PBEsol on HSE06 geometries predicts that Si on La's site next to a vacancy of La in hexagonal La2O3 [P-3m1] (charge -1, spin 1/2, about C1 symmetry, nucleus: La with 7 O at 2.37 to 3.04 Å, 3.04 Å from the atom with the most spin) (remark: this charge is never the stable one; the isotropic part lacks core polarization) has a ¹³⁹La Fermi contact hyperfine coupling of -1.15 MHz and a b(¹³⁹La) (A∥ = a_iso + 2b) of 1.91 MHz.